DFT results

When random vacancies on the Al sublattice of Al3 Ni1 in Pnma, No. 62 (Al-site fraction 8%, overall site fraction 6.2/100, no phonons, direction-averaged) is calculated with LDA + Kubo-Greenwood on PBEsol geometries (remark: the lattice partly rebuilt itself on relaxing; a cell changed shape, which a film might not allow; not fully relaxed), the ρ0 is 40.5 μΩ-cm and the residual electrical resistivity normalized by defect concentration is 6.5 μΩ cm per % of sites.
When amorphous Co65Ti35 (melt-quenched, begun with parallel moments, atoms at rest, two spin channels in parallel) is calculated with LDA + Kubo-Greenwood on PBEsol geometries (remark: the same calculation in PBEsol missed its lab check on glasses; spin mixing could raise it; a learned potential made the glass), the zero-temperature resistivity is 143 μΩ-cm.
We ran LDA + Kubo-Greenwood on PBEsol geometries on randomly distributed substitutional Nb on Mo sites in Mo in Im-3m, No. 229 (c = 6.0/100 per lattice site, no phonons, direction-averaged) (remark: the extrapolation to zero broadening is over 20% unsure) and found that its ρ0 is 1.8 μΩ-cm and its residual electrical resistivity normalized by defect concentration is 0.30 μΩ cm per % of sites.
When randomly distributed substitutional Ir on Ru sites in Ru in P63/mmc, No. 194 (c = 25.0/100 per lattice site, no phonons, direction-averaged) is calculated with PBEsol + Kubo-Greenwood (remark: the extrapolation to zero broadening is over 20% unsure; spin-orbit coupling, which is left out, would probably raise it), the ρ0 is 3.8 μΩ-cm and the residual electrical resistivity normalized by defect concentration is 0.15 μΩ cm per % of sites.
When randomly distributed substitutional Ti on W sites in C1 W1 in P-6m2, No. 187 (W-site fraction 6%, overall site fraction 2.9/100, no phonons, direction-averaged) is calculated with PBEsol + Kubo-Greenwood (remark: the extrapolation to zero broadening is over 20% unsure), the ρ0 is 32.8 μΩ-cm and the residual electrical resistivity normalized by defect concentration is 11 μΩ cm per % of sites.
When randomly distributed substitutional F on N sites in N1 Ti1 in Fm-3m, No. 225 (N-site fraction 6%, overall site fraction 2.9/100, no phonons, direction-averaged) is calculated with r²SCAN + Kubo-Greenwood on PBEsol geometries, the ρ0 is 34.3 μΩ-cm and the residual electrical resistivity normalized by defect concentration is 12 μΩ cm per % of sites.
When randomly placed In atoms on Si sites in TiSi2 in Fddd (11.9 per 100 lattice sites, or 18% of the Si sites, atoms at rest, averaged over directions) is calculated with LDA + Kubo-Greenwood on PBEsol geometries, the ρ0 is 56.4 μΩ-cm and the residual electrical resistivity normalized by defect concentration is 4.7 μΩ cm per % of sites.
When randomly placed F atoms on N sites in Ta2N in P-3m1 (12.1 per 100 lattice sites, or 36% of the N sites, atoms at rest, averaged over directions) is calculated with LDA + Kubo-Greenwood on PBEsol geometries (remark: the lattice partly rebuilt itself on relaxing; a cell changed shape, which a film might not allow), the ρ0 is 171 μΩ-cm and the residual electrical resistivity normalized by defect concentration is 14 μΩ cm per % of sites.
When amorphous Ru60Ta15C25 (a-Ru60Ta15C25) (quenched from the melt, no thermal motion) is calculated with r²SCAN + Kubo-Greenwood on PBEsol geometries (remark: this method missed its lab check on glasses; some light atoms bonded to each other; a learned potential made the glass), the zero-temperature resistivity is 143 μΩ-cm.
We ran LDA + Kubo-Greenwood on PBEsol geometries on randomly distributed substitutional Pt on Cu sites in Al2 Cu1 in I4/mcm, No. 140 (Cu-site fraction 9%, overall site fraction 2.9/100, no phonons, direction-averaged) and found that its ρ0 is 5.4 μΩ-cm and its residual electrical resistivity normalized by defect concentration is 1.9 μΩ cm per % of sites.
When amorphous Ru30Ta45N25 (a-Ru30Ta45N25) (quenched from the melt, no thermal motion) is calculated with PBEsol + Kubo-Greenwood (remark: the same calculation in r2SCAN missed its lab check on glasses; a learned potential made the glass), the zero-temperature resistivity is 189 μΩ-cm.
When randomly placed Lu atoms on Si sites in LuSi in Cmcm (6.2 per 100 lattice sites, or 12% of the Si sites, atoms at rest, averaged over directions) is calculated with r²SCAN + Kubo-Greenwood on PBEsol geometries (remark: many defects may have changed form on relaxing; a cell changed shape, which a film might not allow), the ρ0 is 165 μΩ-cm and the residual electrical resistivity normalized by defect concentration is 26 μΩ cm per % of sites.
When N atoms randomly occupying interstitial sites in Co1 Si1 in P213, No. 198 (c = 3.1/100 per lattice site, FM starting guess, static ions, averaged over current directions, 1/ρ = 1/ρ_↑ + 1/ρ_↓) is calculated with LDA + Kubo-Greenwood on PBEsol geometries (remark: not checked against measurements; spin mixing could raise it; unreliable and perhaps mostly an artifact, as the method gives even the perfect crystal a sizable resistivity; the host has few or slow carriers, so it may be off severalfold), the ρ0 is 379 μΩ-cm and the residual electrical resistivity normalized by defect concentration is 120 μΩ cm per % of sites.
When O atoms randomly occupying interstitial sites in Co in P63/mmc, No. 194 (c = 3.1/100 per lattice site, FM starting guess, static ions, averaged over current directions, 1/ρ = 1/ρ_↑ + 1/ρ_↓) is calculated with LDA + Kubo-Greenwood on PBEsol geometries (remark: not checked against measurements; spin mixing could raise it; functionals differ widely on it), the ρ0 is 39.7 μΩ-cm and the residual electrical resistivity normalized by defect concentration is 13 μΩ cm per % of sites.
When randomly distributed substitutional Ta on W sites in W in Im-3m, No. 229 (c = 12.0/100 per lattice site, no phonons, direction-averaged) is calculated with r²SCAN + Kubo-Greenwood on PBEsol geometries (remark: the extrapolation to zero broadening is over 20% unsure; spin-orbit coupling, which is left out, would probably raise it), the ρ0 is 4.4 μΩ-cm and the residual electrical resistivity normalized by defect concentration is 0.37 μΩ cm per % of sites.
We ran PBEsol + Kubo-Greenwood on randomly distributed substitutional Ga on Al sites in Al1 Ru1 in Pm-3m, No. 221 (Al-site fraction 12%, overall site fraction 6.1/100, no phonons, direction-averaged) (remark: the extrapolation to zero broadening is over 20% unsure) and found that its ρ0 is 2.2 μΩ-cm and its residual electrical resistivity normalized by defect concentration is 0.36 μΩ cm per % of sites.